formula & space group & case & theory & remark & substitution energy [eV] \\
\hline
Ga7BAs4Sb4 & Amm2 & In substituting for Ga (site 3 of 5), 1 in 14 & r²SCAN+rVV10 & doubtful: it includes the strain energy of another functional's geometry & 0.29 \\